Calculated properties

compound  space group  functional  remark  mixing energy relative to TlGaSeTe and RbGaSeTe in the Fmmm structure [meV per atom]
Rb$_3$TlGa$_4$Se$_4$Te$_4$  C222, no. 21  rSCAN  doubtful: it includes the strain energy of another functional's geometry  1.804